## aqueous [MnCl(H2O)5]⁺, octahedral, sextet
B3LYP-D4/C-PCM with 12 explicit outer waters results
average manganese–chlorine bond length: 2.483 angstrom
mean Mn–O(water) bond distance: 2.252 angstrom
count of donated hydrogen bonds to outer-sphere water: 9
H-bond count with outer waters (solute as acceptor): 4